Computed values

At the r2SCAN level, the sodium beryllium vanadium sulfide NaBeVS3 (space group Cmcm) shows an electron effective mass along [010] of 1.2 m₀, a m_e* along a of 2.0 m₀ and an electron effective mass along [001] of 33 m₀.
At the r2SCAN+rVV10 level, ordered In2.5Ga0.5Cl4 (space group F-43m) shows an electron DOS mass m_de of 3.5 m₀, an effective density of states in the conduction band at 300 K of 1.6e+20 cm⁻³, a CB1–CB2 separation of 0.21 eV, a hole mass of 2.6 m₀, a DOS effective mass m*_DOS (holes) of 6.9 m₀ and a valence-band effective DOS at 300 K of 4.6e+20 cm⁻³.
According to r2SCAN+rVV10, the bismuth tin selenide Bi2Sn3Se6 (space group R-3m) has a mean atoms-in-molecules (AIM) basin volume for Bi of 24.7 Å³, a mean atoms-in-molecules (AIM) basin volume for Sn of 23.3 Å³ and a mean atoms-in-molecules (AIM) basin volume for Se of 31.2 Å³.
At the r2SCAN shifted to the HSE06 gap level, AgSbF6 (silver hexafluoroantimonate) (space group R-3) shows a direct-transition absorption onset at α = 1 × 10⁴ cm⁻¹ of 4.16 eV, a calculated E_onset − E_g of 0.36 eV, a direct-transition absorption onset at α = 10 × 10⁴ cm⁻¹ of 5.25 eV, a direct absorption coefficient at 589 nm of 0.00 per μm and an ideal solar cell efficiency for a 0.5 μm thick absorber with direct absorption only of 0.0 %.